Simulation summary

Calculations on the (110) face of Ba₂Zn (No. 139) (5.7 Å thick film) with r2SCAN meta-GGA yield a density of states within about 0.2 eV of the Fermi level of 1.179 states/eV per atom.

With HSE03, we obtain for the (110) face of VPd₂Zn (No. 123) (3.9 Å thick film) a density of states within about 0.2 eV of the Fermi level of 0.848 states/eV per atom.

Calculations on the (11-20) face of SnGe₃ (No. 148) (15.5 Å thick film) with BLYP yield a density of states within about 0.2 eV of the Fermi level of 0.330 states/eV per atom.

With r2SCAN+rVV10, we obtain for the (110) surface of Ti2CoZn (P4/mmm) (8.5 Å film) a density of states within about 0.2 eV of the Fermi level of 0.731 states/eV per atom, a spin polarisation near the Fermi level of 26.45 % and a largest spin moment on one atom of 1.540 μB.

Calculations on the (110) face of YMnAu₄ (No. 123) (5.0 Å thick film) with DFT (PBEsol) (remark: doubtful) yield a density of states within about 0.2 eV of the Fermi level of 0.581 states/eV per atom and a spin polarisation near the Fermi level of -32.71 %.

With DFT (PBEsol), we obtain for In₂GeSTe₂ (No. 156) a density of states within about 0.2 eV of the Fermi level of 0.444 states/eV per atom, a shear modulus (Hill average) of 15.16 GPa, a Young's modulus (Hill average) of 41.38 GPa, an elastic constant C11 of 80.22 GPa, an elastic constant C12 of 37.77 GPa and an elastic constant C13 of 42.10 GPa.

Calculations on the (100) surface of BaPdP (I41md) (8.7 Å film) with WC yield a density of states within about 0.2 eV of the Fermi level of 0.719 states/eV per atom.

Calculations on Ag₅In₂Sn₂ (No. 2) with r2SCAN meta-GGA yield a density of states within about 0.2 eV of the Fermi level of 0.256 states/eV per atom.

With r2SCAN meta-GGA, we obtain for the (001) face of Fe₄B₃ (No. 15) (7.4 Å thick film) a density of states within about 0.2 eV of the Fermi level of 0.509 states/eV per atom, a spin polarisation near the Fermi level of -16.02 % and a largest spin moment on one atom of 2.715 μB.

Calculations on the (10-10) surface of TaReSi (P-62m) (17.8 Å film) with r2SCAN+SOC yield a density of states within about 0.2 eV of the Fermi level of 0.430 states/eV per atom.

Calculations on the (001) surface of PdNi4Cu4 (I4/mmm) (3.5 Å film) with HSEsol (remark: doubtful: the run may have ended in a false, metastable or unconverged electronic or spin state) yield a density of states within about 0.2 eV of the Fermi level of 0.205 states/eV per atom, a spin polarisation near the Fermi level of -17.93 % and a largest spin moment on one atom of 1.043 μB.

With DFT (PBEsol), we obtain for hafnium monoboride (HfB) (No. 63) a density of states within about 0.2 eV of the Fermi level of 0.556 states/eV per atom and a mean Fermi velocity of 4.127 10⁵ m/s.

With HSE12s, we obtain for the (11-20) surface of Au2Cu3InSn6 (R-3) (11.2 Å film) a density of states within about 0.2 eV of the Fermi level of 0.285 states/eV per atom.

With OFR2, we obtain for Ga₄AlPSb₄ (No. 160) a density of states within about 0.2 eV of the Fermi level of 0.035 states/eV per atom.

With DFT (PBEsol), we obtain for Ag₆Al (No. 139) a density of states within about 0.2 eV of the Fermi level of 0.264 states/eV per atom.

Calculations on Pt₈Sn (No. 139) with HSE06 hybrid DFT yield a density of states within about 0.2 eV of the Fermi level of 0.760 states/eV per atom.

With BEEF-vdW, we obtain for the (11-20) face of ScZrCu₄Ga₂ (No. 187) (10.4 Å thick film) a density of states within about 0.2 eV of the Fermi level of 0.677 states/eV per atom.

With r2SCAN meta-GGA, we obtain for the (11-20) face of Ni₂AgAl₃ (No. 156) (6.9 Å thick film) (remark: doubtful) a density of states within about 0.2 eV of the Fermi level of 0.494 states/eV per atom.

Calculations on the (110) surface of Rh3Pd (P4/mmm) (3.8 Å film) with HSE06 hybrid DFT yield a density of states within about 0.2 eV of the Fermi level of 1.202 states/eV per atom.

With r2SCAN+SOC, we obtain for GeSiCSn (Pmm2) a density of states within about 0.2 eV of the Fermi level of 0.141 states/eV per atom.

With r2SCAN+SOC, we obtain for MgRuRhSi (F-43m) a density of states within about 0.2 eV of the Fermi level of 0.272 states/eV per atom and a mean Fermi velocity of 8.221 10⁵ m/s.

Calculations on the (10-10) face of Y₂Rh₃Si (No. 194) (9.5 Å thick film) with SG4 yield a density of states within about 0.2 eV of the Fermi level of 0.697 states/eV per atom.

With r2SCAN+SOC, we obtain for the (11-20) surface of AlBiS2 (R-3m) (8.7 Å film) a density of states within about 0.2 eV of the Fermi level of 0.273 states/eV per atom.

Calculations on the (10-10) face of La₄AgZn₂Al (No. 166) (4.6 Å thick film) with HSE06 hybrid DFT yield a density of states within about 0.2 eV of the Fermi level of 0.926 states/eV per atom.

With HSE06 hybrid DFT, we obtain for HfNbAg (P4/nmm) a density of states within about 0.2 eV of the Fermi level of 0.635 states/eV per atom.

With mBEEF, we obtain for the (110) face of LaPd₂GeSb (No. 129) (6.7 Å thick film) a density of states within about 0.2 eV of the Fermi level of 0.749 states/eV per atom.

Calculations on the (11-20) face of Pd₂In₃ (No. 164) (6.8 Å thick film) with r2SCAN meta-GGA (remark: doubtful) yield a density of states within about 0.2 eV of the Fermi level of 0.391 states/eV per atom.

Calculations on the (10-10) face of Y₃CBi (No. 194) (17.5 Å thick film) with HSEsol yield a density of states within about 0.2 eV of the Fermi level of 0.723 states/eV per atom.

With HSE06 hybrid DFT, we obtain for the (010) surface of Ni3AgSn2Sb (Cm) (4.1 Å film) a density of states within about 0.2 eV of the Fermi level of 0.471 states/eV per atom.

With rVV10, we obtain for a sheet of TiS2 (C2/m) (3 layers) a density of states within about 0.2 eV of the Fermi level of 0.123 states/eV per atom.

With DFT (PBEsol), we obtain for a (10-10) slab of RhIn₂ (approx. thickness 13 Å, Ga instead of the outermost In) a density of states within about 0.2 eV of the Fermi level of 0.470 states/eV per atom.

Calculations on the (001) face of TaPd₃ (No. 59) (14.5 Å thick film) with HSE06 hybrid DFT yield a density of states within about 0.2 eV of the Fermi level of 0.374 states/eV per atom.